Within Stillinger-Weber (force field), Cd3Zn2Se3Te2 in Cm is found to have a lowest zone-center optical phonon frequency (negative if imaginary) of 54.78 1/cm.
Within PBEsol, tetragonal Pd5Co2Sn in I4/mmm, No. 139 is found to have a lowest zone-center optical phonon frequency (negative if imaginary) of 98.69 1/cm.
Within PBEsol, orthorhombic Ag7Al in Pmmm, No. 47 is found to have a lowest zone-center optical phonon frequency (negative if imaginary) of 53.73 1/cm.
orthorhombic Ca2LaPt2PdCd3 in Amm2, No. 38 was studied in r²SCAN, where its lowest zone-center optical phonon frequency (negative if imaginary) equals 57.13 1/cm.
RbIrS2 in P-3m1 was studied in LDA, where its lowest zone-center optical phonon frequency (negative if imaginary) equals 73.27 1/cm, its direction-averaged optical dielectric constant equals 9.122 and its isotropically averaged refractive index n(λ → ∞) equals 3.020.
tetragonal Sr2AgPd3Al4 in P-4m2, No. 115 was studied in PET-OMAD-S (machine-learned potential), where its lowest zone-center optical phonon frequency (negative if imaginary) equals 60.00 1/cm.
Within MACE-MPA-0 (machine-learned potential), Rh4NiAgAl6 in C2/m is found to have a lowest zone-center optical phonon frequency (negative if imaginary) of 84.93 1/cm.
Within HSE06, hexagonal TiPdGe in P-6m2, No. 187 is found to have a lowest zone-center optical phonon frequency (negative if imaginary) of 92.19 1/cm.
monoclinic Sr2GaP2O8F2 in P2_1/c, No. 14 (under biaxial strain of +1.5% in the (001) plane) was studied in PBEsol, where its lowest zone-center optical phonon frequency (negative if imaginary) equals 58.60 1/cm.
Within PBEsol, monoclinic Mo4Mn5CrNi2 in C2/m, No. 12 is found to have a lowest zone-center optical phonon frequency (negative if imaginary) of 100.3 1/cm.
Within PET-OMat-S (machine-learned potential), rhombohedral FeNbO3 in R-3c, No. 167 is found to have a lowest zone-center optical phonon frequency (negative if imaginary) of -87.46 1/cm.
Within PET-OMat-S (machine-learned potential), rhombohedral Rb3TaSeTe3 in R3m, No. 160 is found to have a lowest zone-center optical phonon frequency (negative if imaginary) of 31.14 1/cm.
K2TlBr3 in Immm was studied in PBEsol, where its lowest zone-center optical phonon frequency (negative if imaginary) equals 37.29 1/cm, its direction-averaged optical dielectric constant equals 3.367 and its isotropically averaged refractive index n(λ → ∞) equals 1.835.
In3Ga2BP6 in P3m1 was studied in PET-OMAD-S (machine-learned potential), where its lowest zone-center optical phonon frequency (negative if imaginary) equals 36.63 1/cm.
orthorhombic Co2PtNi in Pmmm, No. 47 was studied in PET-OMat-S (machine-learned potential), where its lowest zone-center optical phonon frequency (negative if imaginary) equals 112.9 1/cm.
Within MACE-MPA-0 (machine-learned potential), tetragonal Ni9SbSn2 in P4/mmm, No. 123 is found to have a lowest zone-center optical phonon frequency (negative if imaginary) of 83.96 1/cm.
Within PBEsol, tetragonal YPt2Ge2 in P4/nmm, No. 129 (12 GPa) is found to have a lowest zone-center optical phonon frequency (negative if imaginary) of 59.25 1/cm.
Within PET-OMat-S (machine-learned potential), monoclinic Cr9Ir in C2/m, No. 12 is found to have a lowest zone-center optical phonon frequency (negative if imaginary) of 101.8 1/cm.
Within MACE-MPA-0+D3(BJ) (machine-learned potential), orthorhombic H4Hg2As2BrCl in Pmm2, No. 25 is found to have a lowest zone-center optical phonon frequency (negative if imaginary) of -123.8 1/cm.
orthorhombic Co4SSe3 in Pmn2_1, No. 31 was studied in PET-OMat-S (machine-learned potential), where its lowest zone-center optical phonon frequency (negative if imaginary) equals -47.51 1/cm.
Ge4SSe2Te in P2/m was studied in SevenNet-l3i5 (machine-learned potential), where its lowest zone-center optical phonon frequency (negative if imaginary) equals -122.6 1/cm.
monoclinic NbAu6Ag in C2/m, No. 12 was studied in SevenNet-l3i5 (machine-learned potential), where its lowest zone-center optical phonon frequency (negative if imaginary) equals 45.51 1/cm.
Within PET-OMat-S (machine-learned potential), rhombohedral Be2Mg3Se2Te3 in R3m, No. 160 is found to have a lowest zone-center optical phonon frequency (negative if imaginary) of 28.15 1/cm.
Within PET-MAD-S 1.6+D3(BJ) (machine-learned potential), monoclinic W2HfS5Te in Cm, No. 8 is found to have a lowest zone-center optical phonon frequency (negative if imaginary) of 69.72 1/cm.
Within MACE-MPA-0 (machine-learned potential), monoclinic Ni4Cu3In3 in P2/m, No. 10 is found to have a lowest zone-center optical phonon frequency (negative if imaginary) of 52.20 1/cm.
Within PBEsol, cubic Fe3In in Fm-3m, No. 225 is found to have a lowest zone-center optical phonon frequency (negative if imaginary) of 173.9 1/cm.
CsMg3CdAs3 in Pmm2 was studied in MACE-MPA-0 (machine-learned potential), where its lowest zone-center optical phonon frequency (negative if imaginary) equals 29.53 1/cm.
orthorhombic NiAl3 in Pmmm, No. 47 (under biaxial strain of +0.8% in the (001) plane) was studied in r²SCAN, where its lowest zone-center optical phonon frequency (negative if imaginary) equals 160.7 1/cm.
Within r²SCAN, trigonal CsCdInCl6 in P312, No. 149 is found to have a lowest zone-center optical phonon frequency (negative if imaginary) of 46.21 1/cm.
orthorhombic Y3In5 in Cmmm, No. 65 was studied in PBEsol, where its lowest zone-center optical phonon frequency (negative if imaginary) equals 22.43 1/cm.
triclinic C36H22Br3N10 in P-1, No. 2 (0.5 GPa) was studied in rVV10, where its lowest zone-center optical phonon frequency (negative if imaginary) equals 27.10 1/cm.
tetragonal LiAgWO4 in I-4, No. 82 was studied in MACE-MPA-0 (machine-learned potential), where its lowest zone-center optical phonon frequency (negative if imaginary) equals 47.22 1/cm.